formula  symmetry  case  method  remark  result
a bilayer of BiTeCl (Te-Bi-Cl from the bottom) midway between AbC AcB and AbC BaC stacking  -  sites lettered from the bottom, anions in capitals  HSE06-D3(BJ) on r²SCAN+rVV10 geometries  not checked against measurements  change in electrostatic potential from the bottom vacuum to the top vacuum -2070.3 mV
monoclinic ordered Sc0.125Al0.875N  Cm  Se-on-N substitution, alloy with ordered site occupancy, 2a crystallographic site with 4 adjacent aluminum atoms, 1.94 Å away on average  r²SCAN with HSE06 band edges + a polaron self-interaction correction  the host's gap may be too narrow; this method missed its lab check  (+1/0) thermodynamic transition level above the valence band edge 4.90 eV; (+1/0) thermodynamic transition level below the conduction band edge 0.45 eV
OH-terminated amorphous Al2O3 (7.2 OH nm⁻²)  -  surface Al atom (bonded to 4 O, and to N of the adsorbate; 1.8 Å below the adsorbate-free surface's top heavy atom) beside intact adsorbed Zr(NMe2)4, areal coverage of 0.45 per square nanometer  r²SCAN+rVV10  one small patch, and a learned potential made the glass; the surface is metastable, as it has a lower form; at best metastable, as a reacted form is lower  length of the shortest aluminum–oxygen bond 1.83 Å; length of the longest aluminum–oxygen bond 1.97 Å; Al–N bond length to the adsorbate 1.95 Å
hexagonal La2O3  P-3m1  N on O's site, net spin 1 μB at charge +2 and 0 μB at charge +1  hybrid DFT (HSE06)  one charge is never the lowest (negative U); the host also self-traps holes; such values missed their lab check  emission FWHM at 0 K for hole capture in charge state +1 0.48 eV
beta-silicon nitride  -  Mg-on-Si substitution adjacent to a Si-on-N antisite, N site with 3 Si ligands, mean bond length 1.74 Å, net spin moment 0 μB when the charge is -1 and 1 μB when it is -2, metastable geometry at charge -1  HISS  such values missed their lab check  emission FWHM at 0 K for hole capture in charge state -2 0.47 eV
complexation reaction [MoO4]²⁻ + C6H6O3 = [MoO3(C6H5O3)(OH)]²⁻ in water  -  ligand, in any protonation state: maltolate  ωB97M-V/C-PCM//B3LYP-D4 with no outer waters  not checked against measurements, and ωB97M-V/SMD's mean absolute error on binding constants is 9.3 log units  log10(Keq) at T = 25 °C -6.6
amorphous In-Ga-Zn oxide (In:Ga:Zn = 1:2:1)  -  O atom (bonded to 1 In, 2 Ga and 1 Zn at 1.88 to 2.32 Å), defect-free, quenched sample 7  DFT (r2SCAN)  such values missed their lab check; a learned potential made the glass  nuclear quadrupole coupling constant C_Q of ¹⁷O 3.19 MHz; asymmetry parameter of the nuclear quadrupole interaction 0.74
SiH3SiH2 adsorbate on the Si termination of TaSi2(10-12) with an existing CH3 adlayer (7.9 CH3 nm⁻²)  -  1.53 nm² surface supercell  RPBE//rev-vdW-DF2  the same calculation in rev-vdW-DF2 missed its lab check on clean surfaces; the surface itself rearranges; the layer rearranges into a higher form than its reference, and a lower one may exist; an adsorbed state may be short-lived; the layer has a lower arrangement that the search missed  formation energy (reference species: SiH4(g), H2(g)) 0.68 eV